First-principles data

We ran the study of a defect (r2SCAN, against HSE06's band edges) on V(O) in MgO and found that its oxygen vacancy formation energy (oxygen-poor limit, EF at midgap) is 0.78 eV. When O vacancy in BiNbO4 (P-1) is calculated with the study of a defect (r2SCAN, against HSE06's band edges), the oxygen vacancy formation energy (oxygen-poor limit, EF at midgap) is 0.30 eV.